First-principles data

compound, system, method, remark, "log10 of the net rate per site in s⁻¹, ignoring competing reactions (150 °C)", "log10 of the net rate per site in s⁻¹, ignoring competing reactions (250 °C)", "log10 of the net rate per site in s⁻¹, ignoring competing reactions (350 °C)"
a-SiO2 (4.1 OH/nm²), "reaction [CH2O3S]H* + RuO4 → [CH2O3S]ORuO2(OH)* at a full inhibitor layer of methanesulfonic acid (bound by MeSO3H + OH* → CH3SO3* + H2O; 3.4 per nm²), 1.45 nm² cell, gas at 10 Pa", transition-state theory on optB88-vdW//r2SCAN+rVV10, not checked against measurements; an unconfirmed saddle; one patch of a glass that a learned potential made; the slab has a lower form; with estimated vibrations, -9.9, -8.0, -6.7